CaIr2O6 in P-31m, (10-11) face, slab thickness = 6.6 Å / DFT-PBEsol / density of states N(E) averaged over approximately EF ± 0.2 eV: 0.648 states/eV per atom / near-EF spin polarization: 6.32 % / maximum local spin moment: 0.175 μB
Ca2YAg in P4mm, (110) face, slab thickness = 5.2 Å / r²SCAN+SOC / density of states N(E) averaged over approximately EF ± 0.2 eV: 0.906 states/eV per atom
ZnSnSbBi in R3m, (11-20) face, slab thickness = 6.8 Å / r²SCAN+SOC / density of states N(E) averaged over approximately EF ± 0.2 eV: 0.525 states/eV per atom
CeOsSi3 in I4mm, (100) face, slab thickness = 10.4 Å / r²SCAN+rVV10 / density of states N(E) averaged over approximately EF ± 0.2 eV: 0.909 states/eV per atom
MgSc3Ru2 in P4/mmm, (110) surface, 6.8 Å film / DFT (LDA) / density of states N(E) averaged over approximately EF ± 0.2 eV: 0.949 states/eV per atom
ZrNbMn4 in P-3m1, (10-10) face, slab thickness = 12.5 Å / r²SCAN+rVV10 / density of states N(E) averaged over approximately EF ± 0.2 eV: 0.781 states/eV per atom / near-EF spin polarization: -9.76 % / maximum local spin moment: 4.079 μB
Y4Rh2Au in R-3m, (10-11) face, slab thickness = 12.4 Å / optB88-vdW / density of states N(E) averaged over approximately EF ± 0.2 eV: 0.767 states/eV per atom
Ti2NiAs in P21/m / DFT (r2SCAN) / density of states N(E) averaged over approximately EF ± 0.2 eV: 0.726 states/eV per atom